| Crystal | Space group | Case | Functional | Result |
|---|---|---|---|---|
| GeF2 | P212121 | Pb substituting for Ge, 1 in 8 | rVV10 | calculated largest Eg near the Fermi energy 4.044 eV; calculated HOMO-LUMO energy gap ΔEHL 4.044 eV |
| Ba3NaNbO6 | No. 167 | neutral Nb vacancy defect (VNb), periodic cell with 44 atoms | hybrid DFT (HSE06) | calculated largest Eg near the Fermi energy 2.304 eV; calculated HOMO-LUMO energy gap ΔEHL 1.274 eV; net μ_spin per cell 5 μB; largest single-site spin moment (m_max) 0.655 μB |
| BiMg2O6Sc | No. 146 | Hf atom occupying a Sc lattice site (HfSc), site fraction 1/7 | hybrid DFT (HSE06) | calculated largest Eg near the Fermi energy 3.269 eV; calculated HOMO-LUMO energy gap ΔEHL 0.000 eV |
| scheelite-type MoO4Sr | - | - | r²SCAN0 | calculated largest Eg near the Fermi energy 6.262 eV; calculated HOMO-LUMO energy gap ΔEHL 6.262 eV |